formula, symmetry, system, functional, remark, result
trigonal SiGe, P3m1, +0.75% uniaxial strain along [0001], GFN1-xTB (tight binding), -, energy difference ΔE with respect to the unstrained lattice 0.553 meV per atom; axial stress under uniaxial loading (tensile positive) 1.001 GPa
monoclinic NbTaP₂, Pc, +3% biaxial strain in the (001) plane, PBEsol, -, energy difference ΔE with respect to the unstrained lattice 32.78 meV per atom; half-trace of the in-plane stress tensor (compression negative) 11.34 GPa
Ga2AlSb3, I-4m2, +0.75% shear strain between [110] and [001], PET-OMAD-S (machine-learned potential), -, energy difference ΔE with respect to the unstrained lattice 0.189 meV per atom; τ_shear 0.274 GPa
monoclinic LaKSiS₄, P2₁/m, -1% uniaxial strain along [100], r2SCAN, -, energy difference ΔE with respect to the unstrained lattice 0.385 meV per atom; axial stress under uniaxial loading (tensile positive) -0.433 GPa
tetragonal Sc₄AlN₅, I4/m, +1.5% uniaxial strain along [001], PET-MAD-S 1.6 (machine-learned potential), -, energy difference ΔE with respect to the unstrained lattice 2.418 meV per atom; axial stress under uniaxial loading (tensile positive) 4.793 GPa
monoclinic SiGe₃O₈, C2, "+3% uniaxial strain along [100], other dimensions held", CHGNet 0.3.0 (machine-learned potential), -, energy difference ΔE with respect to the unstrained lattice 1.723 meV per atom; axial stress under uniaxial loading (tensile positive) 1.242 GPa
tetragonal Al₂YLaO₆, I4̄2m, +0.8% uniaxial strain along [100], PBEsol, -, energy difference ΔE with respect to the unstrained lattice 0.594 meV per atom; axial stress under uniaxial loading (tensile positive) 2.359 GPa
trigonal AlBN₂, P3m1, -4.5% biaxial strain in the (0001) plane, PET-MAD-S 1.6 (machine-learned potential), -, energy difference ΔE with respect to the unstrained lattice 72.64 meV per atom; half-trace of the in-plane stress tensor (compression negative) -34.69 GPa
Sc2Pd3Al3, P-4m2, +0.75% biaxial strain in the (001) plane, MACE-MPA-0 (machine-learned potential), -, energy difference ΔE with respect to the unstrained lattice 0.827 meV per atom; half-trace of the in-plane stress tensor (compression negative) 1.076 GPa
trigonal Ga₂InN₃, P3m1, +4.5% shear strain between [11-20] and [0001], PBEsol, -, energy difference ΔE with respect to the unstrained lattice 5.117 meV per atom; τ_shear 2.865 GPa
Sb2Se2Te, R-3m, "+2% biaxial strain in the (0001) plane, other dimensions held", PBE+D3(BJ), -, energy difference ΔE with respect to the unstrained lattice 7.318 meV per atom; half-trace of the in-plane stress tensor (compression negative) 2.051 GPa
Hf2SnSiO8, I-4m2, "+4.5% biaxial strain in the (100) plane, other dimensions held", PBEsol, -, energy difference ΔE with respect to the unstrained lattice 62.89 meV per atom; half-trace of the in-plane stress tensor (compression negative) 16.58 GPa
trigonal ZnMg₂O₃, P3̄m1, -0.5% uniaxial strain along [0001], rigid-ion Morse (force field), -, energy difference ΔE with respect to the unstrained lattice 0.201 meV per atom; axial stress under uniaxial loading (tensile positive) -1.373 GPa
Mo2Ti2Si3Ge, Pm, +1% biaxial strain in the (001) plane, PET-OMAD-S (machine-learned potential), -, energy difference ΔE with respect to the unstrained lattice 0.862 meV per atom; half-trace of the in-plane stress tensor (compression negative) 0.939 GPa
monoclinic ZnMgO₂, Cm, -1.5% uniaxial strain along [100], rigid-ion Morse (force field), -, energy difference ΔE with respect to the unstrained lattice 0.655 meV per atom; axial stress under uniaxial loading (tensile positive) -1.145 GPa
tetragonal Co₂Sr₃O₅Cl₂, I4/mmm, -2% biaxial strain in the (001) plane, MACE-MPA-0 (machine-learned potential), doubtful: it relaxed to a cell whose proportions differ from the given one's by over 8%, energy difference ΔE with respect to the unstrained lattice 5.085 meV per atom; half-trace of the in-plane stress tensor (compression negative) -2.596 GPa